r2SCAN+rVV10 shifted to the HSE06 gap run on monoclinic RbSiAsS4 (space group P2_1/m) finished: n (E ∥ c, λ = 589 nm) = 2.28, RI (589 nm, ⊥ bc plane) = 2.41, nb(589 nm) = 2.46
r2SCAN+rVV10 shifted to the HSE06 gap run on monoclinic ZnHCl (space group P2_1/c) finished: RI (589 nm, ⊥ bc plane) = 1.83, n (E ∥ c, λ = 589 nm) = 1.85, nb(589 nm) = 1.86
r2SCAN shifted to the HSE06 gap run on CuMgScS3 (space group P21/m) finished: refractive index (589 nm, 31° from c) = 2.76, nb(589 nm) = 2.88, refractive index for 589 nm light polarised at an angle of 43° to the a-axis = 2.98
r2SCAN shifted to the HSE06 gap run on Al2GeSe4 (space group Cccm) finished: refractive index na at 589 nm = 3.22, nb(589 nm) = 3.67, n (E ∥ c, λ = 589 nm) = 3.57